Simulation summary

HfZrO4 (Pc), Sr on Hf's site next to Ti on Hf's site, polar orthorhombic phase, Hf and Zr in alternate (001) planes, charge -1, spin 1/2, about C1 symmetry, nucleus: Sr with 8 O at 2.33 to 3.02 Å, part of the defect, 2.33 Å from the atom with the most spin
functional: PBEsol on HSE06 geometries
remark: this charge is never the stable one; the sign means little, as η is near 1
quadrupole coupling eQVzz/h of ⁸⁷Sr: -31.7 MHz